First-principles data

r2SCAN+rVV10 gives Sr4Sb2O in P21/m an atomic volume of 32.7 Å^3/atom.
r2SCAN+U predicts that Ba2Ti2O5 (barium titanium oxide) in P4/mmm has an atomic volume of 14.4 Å^3/atom.